{"formula": "wurtzite ZnO(0001) capacitor with short-circuited Au(111) electrodes", "case": "8 cation planes thick, fcc Au strained to fit the film, abrupt single-domain model", "xc": "self-consistent HSE06 on r2SCAN+rVV10 geometries", "remark": "the same calculation in HSE06 missed its lab check; an electrode reconstructed; carriers spilled into the film in r2SCAN+rVV10, so barriers and fields reflect a pinned band edge, not the interface; a hybrid is unreliable in the metal", "electron Schottky barrier height with polarization pointing away from the interface [eV]": 1.35, "n-type SBH (polarization into the interface) [eV]": 0.64, "p-type Schottky barrier with polarisation pointing away from the interface [eV]": 1.21, "hole SBH at the interface on the head side of the polarization vector [eV]": 1.92}
{"formula": "zero-bias (short-circuit) capacitor with W(110) contacts on both faces of a P42/nmc HfO₂(100) layer", "case": "8 cation planes thick, clamped to the polar phase's lattice, pseudocubic indices, fourfold axis in the plane along the polar phase's long axis, bcc W strained to fit the film, abrupt single-domain model", "xc": "LDA on r2SCAN+rVV10 geometries", "remark": "the same calculation in HSE06 missed its lab check", "electron barrier height averaged over both interfaces [eV]": 1.06, "hole barrier height averaged over both interfaces [eV]": 3.37}
{"formula": "wurtzite GaN(0001) capacitor with short-circuited Cu(111) electrodes", "case": "8 cation planes thick, fcc Cu strained to fit the film, abrupt single-domain model", "xc": "PBEsol on r2SCAN+rVV10 geometries", "remark": "the same calculation in HSE06 missed its lab check; in GaN, electron barriers came out too high and hole barriers too low", "electron Schottky barrier height with polarization pointing away from the interface [eV]": 0.82, "n-type SBH (polarization into the interface) [eV]": 0.90, "p-type Schottky barrier with polarisation pointing away from the interface [eV]": 1.09, "hole SBH at the interface on the head side of the polarization vector [eV]": 1.01}
{"formula": "a shorted capacitor of wurtzite Al0.75Y0.25N (0001) between N-ended NbN(111) electrodes", "case": "8 cation planes thick, ordered alloy with zigzag chains of the rarer cation, rock-salt NbN strained to fit the film, abrupt single-domain model", "xc": "PBEsol with a finer k-mesh on r2SCAN+rVV10 geometries", "remark": "the same calculation in HSE06 missed its lab check; the electrode is strained by up to 7.4%; an electrode reconstructed", "electron Schottky barrier height with polarization pointing away from the interface [eV]": 1.89, "n-type SBH (polarization into the interface) [eV]": 1.60, "p-type Schottky barrier with polarisation pointing away from the interface [eV]": 0.88, "hole SBH at the interface on the head side of the polarization vector [eV]": 1.17}
{"formula": "zero-bias MIM junction of FE Hf₀.₅Zr₀.₅O₂(001) (Pca2_1) with W(110) on both sides", "case": "8 cation planes thick, ordered alloy, bcc W strained to fit the film, abrupt single-domain model, polarization counted from cubic fluorite, with Y in place of all the outermost cations and 1/2 O removed for each outermost cation at its top interface, polarized toward the top interface", "xc": "HSE06 band edges on the r2SCAN+rVV10 line-up", "remark": "this method missed its lab check", "electron Schottky barrier height with polarization pointing away from the interface [eV]": 1.83, "n-type SBH (polarization into the interface) [eV]": 1.44, "p-type Schottky barrier with polarisation pointing away from the interface [eV]": 3.91, "hole SBH at the interface on the head side of the polarization vector [eV]": 4.30}
{"formula": "shorted parallel-plate capacitor made of (0001)-oriented WZ Al₀.₆₇Sc₀.₃₃N and (111)-oriented, carbon-terminated TaC electrodes", "case": "8 cation planes thick, ordered alloy with zigzag chains of the rarer cation, rock-salt TaC strained to fit the film, abrupt single-domain model", "xc": "self-consistent HSE06 on r2SCAN+rVV10 geometries", "remark": "the same calculation in HSE06 missed its lab check; a hybrid is unreliable in the metal", "electron Schottky barrier height with polarization pointing away from the interface [eV]": 2.37, "n-type SBH (polarization into the interface) [eV]": 2.78, "p-type Schottky barrier with polarisation pointing away from the interface [eV]": 1.92, "hole SBH at the interface on the head side of the polarization vector [eV]": 1.51}
{"formula": "tetragonal P4mm KNbO₃(001) ferroelectric capacitor with Au(001) electrodes under short-circuit boundary conditions", "case": "17 cation planes thick, ending in KO, fcc Au strained to fit the film, abrupt single-domain model", "xc": "r2SCAN+rVV10", "remark": "the same calculation in HSE06 missed its lab check; a band edge is near the Fermi level in r2SCAN+rVV10, so carriers may spill into the film", "electron Schottky barrier height with polarization pointing away from the interface [eV]": 1.85, "n-type SBH (polarization into the interface) [eV]": 1.43, "p-type Schottky barrier with polarisation pointing away from the interface [eV]": 0.13, "hole SBH at the interface on the head side of the polarization vector [eV]": 0.55}
{"formula": "short-circuited TiN(111)/Hf₀.₅Zr₀.₅O₂(001)/TiN(111) capacitor with a polar Pca2_1 film and Ti-terminated electrodes", "case": "6 cation planes thick, ordered alloy, rock-salt TiN strained to fit the film, abrupt single-domain model, polarization counted from cubic fluorite", "xc": "PBEsol on r2SCAN+rVV10 geometries", "remark": "the same calculation in HSE06 missed its lab check; the film is so thin that its interfaces distort its middle; the film became distorted at an interface", "electron Schottky barrier height with polarization pointing away from the interface [eV]": 0.66, "n-type SBH (polarization into the interface) [eV]": 0.36, "p-type Schottky barrier with polarisation pointing away from the interface [eV]": 3.29, "hole SBH at the interface on the head side of the polarization vector [eV]": 3.59}